Simulation summary

[PBEsol] Cd4Zn2Te3S3 (C2): direction-averaged hole mass mh (harmonic mean) = 0.185 m_e, VRH shear modulus G = 18.35 GPa, Young's modulus (Voigt–Reuss–Hill average) = 49.35 GPa, highest Γ-point phonon frequency of the simulation cell = 277.4 cm-1, formation energy referenced to the C2 phases of Cd2ZnTe3 and Cd2ZnS3 = 44.25 meV/atom, Poisson's ratio (Voigt–Reuss–Hill average) = 0.344